Simulation summary

YNi$_2$Zn$_3$ (P6/mmm, #191), hafnium atom occupying an yttrium lattice site, 1 out of 6 by r2SCAN+SOC → density of states within about 0.4 eV of the Fermi level 0.568 states/eV per atom
Hf$_3$SnO$_8$ (C2/m, #12), neutral hafnium-site vacancy (site 1 of 2), 36-atom simulation cell by HSE12 (remark: doubtful) → theoretical widest gap near the Fermi level 2.578 eV
LiRh$_4$GaO$_8$ (F$\bar{4}$3m, #216), neutral gallium antisite on the rhodium site, pure-element reservoirs, 56-atom supercell by hybrid DFT (HSE06) (remark: doubtful: it includes the strain energy of another functional's geometry) → formation energy -2.6 eV
stannite Cu2CdSnS4 (I-42m), Ir substituting for Sn, 1 in 4 by DFT (r2SCAN) → lattice constant a 5.562 Å, lattice constant c 10.75 Å, mean distance from the doped site to its 4 nearest neighbours 2.262 Å, change in volume per atom -1.946 %
Al$_8$C$_3$N$_4$ (R$\bar{3}$m, #166), magnesium atom occupying an aluminum lattice site (next to 3 C), 1 out of 24 by DFT-PBEsol → density of states within about 0.4 eV of the Fermi level 0.130 states/eV per atom
CeCuOS (P4/nmm), (100) surface, 5.8 Å film by DFT (r2SCAN) (remark: doubtful: it includes the strain energy of another functional's geometry) → surface energy 1.0 J/m2
ZnHgSe$_2$ (Cm, #8) by DFT-PBEsol → volume 25 Å³/atom
VW$_4$CN$_4$ (P3m1, #156) by DFT (r2SCAN) → density of states within about 0.4 eV of the Fermi level 0.398 states/eV per atom
Mg$_2$CdSe$_3$ (Cc, #9) by hybrid DFT (HSE06) → theoretical widest gap near the Fermi level 2.837 eV, theoretical gap between filled and empty levels 2.837 eV
Ba$_2$Ag$_4$BiAs$_3$ (P$\bar{4}$m2, #115), neutral silver-site vacancy (site 1 of 3), pure-element reservoirs, 30-atom supercell by hybrid DFT (HSE06) (remark: doubtful: it includes the strain energy of another functional's geometry) → formation energy 1.0 eV
Pt$_4$Si(100) (P4/nmm, #129), 5.9 Å thin film by SevenNet-0 (machine-learned potential) → surface energy 1.7 J/m2
In$_7$GaSe$_8$ (Cm, #8) by rVV10 → volume 30 Å³/atom
ScPt$_2$In(110) (P4/mmm, #123), 21.9 Å thin film by DFT-PBEsol → density of states within about 0.2 eV of the Fermi level 0.405 states/eV per atom
Sc7AlN8 (Pmmm), neutral N vacancy (site 3 of 4), 32-atom cell, from the pure elements by AM05 (remark: doubtful: it includes the strain energy of another functional's geometry) → formation energy 4.0 eV
HfTiSe$_4$(110) (Imma, #74), 7.7 Å thin film by DFT (r2SCAN) → ionization potential 5.6 eV
Co$_3$Ni(11$\bar{2}$0) (R$\bar{3}$m, #166), 7.3 Å thin film by r2SCAN+rVV10 (remark: doubtful: it includes the strain energy of another functional's geometry) → surface energy 2.9 J/m2
chalcopyrite CuAlS2 (I-42d), Pt substituting for Al, 1 in 8 by DFT (LDA) (remark: doubtful: the moment doesn't fit the electron count, so bands are partly filled on this k-mesh) → net spin moment of the cell 1.477 μB, largest spin moment on one atom 0.432 μB
In6AlSb7 (R3), neutral Al-on-In antisite (site 2 of 2), 42-atom cell, from the pure elements by PET-OMat-S (machine-learned potential) → formation energy 0.0 eV
BaAl$_4$SeS$_6$ (P1, #1), long dopant–dopant distance by WC → theoretical widest gap near the Fermi level 2.900 eV, theoretical gap between filled and empty levels 2.900 eV
CrCu$_7$ (Fm$\bar{3}$m, #225), neutral chromium-site vacancy, 32-atom simulation cell by DFT (r2SCAN) → mean outward shift of the defect site's first shell of neighbours -0.057 Å, largest shift of a host atom 0.057 Å
CaScBi2 (R-3m), (11-20) surface, 12.7 Å film by DFT (r2SCAN) → surface energy 0.6 J/m2
BiAlF$_6$ (R$\bar{3}$, #148) by hybrid DFT (HSE06) → theoretical widest gap near the Fermi level 7.159 eV, theoretical gap between filled and empty levels 7.159 eV
Ga$_2$Te$_3$ (I4$_1$md, #109) by PBE0 → theoretical widest gap near the Fermi level 2.414 eV, theoretical gap between filled and empty levels 2.414 eV [measured: Ga2Te3 (sphalerite, F-43m): band gap = 1.35 eV (298 K)]
antifluorite Mg$_2$Si(111), 7.3 Å thin film by DFT (r2SCAN) → surface energy 0.7 J/m2
TeOSe (P2$_1$/m, #11), neutral oxygen-site vacancy, pure-element reservoirs, 24-atom supercell by DFT-PBEsol (remark: doubtful: it includes the strain energy of another functional's geometry) → formation energy 1.9 eV
Y5ZrSb6 (C2/m), neutral Y vacancy (site 1 of 3), 36-atom cell, from the pure elements by PET-OMat-S (machine-learned potential) → formation energy 3.2 eV
chalcopyrite AgAlSe$_2$ (I$\bar{4}$2d, #122), lithium atom occupying an aluminum lattice site, 1 out of 8 by DFT (r2SCAN) → substitution energy 1.8 eV
Zn2GeSiAs4 (I-42m), Al substituting for Si, 1 in 4 by DFT-PBEsol → substitution energy -0.4 eV
Ru$_3$Ni(11$\bar{2}$0) (P$\bar{6}$m2, #187), 4.0 Å thin film by DFT (r2SCAN) → work function 4.4 eV
PbSnSSe (R3m) by MACE-MPA-0 (machine-learned potential) → bulk modulus 45 GPa
La3RhNi2Sn3, (10-10) film, about 13 Å thick (on the ordered crystal's own axes) by hybrid DFT (HSE06) → work function 2.7 eV
HfTa3C2 (P-3m1) by hybrid DFT (HSE06) → density of states within about 0.4 eV of the Fermi level 0.350 states/eV per atom, shear modulus (Hill average) 165.7 GPa, Young's modulus (Hill average) 404.4 GPa, elastic constant C11 510.9 GPa, elastic constant C12 107.3 GPa, elastic constant C13 110.3 GPa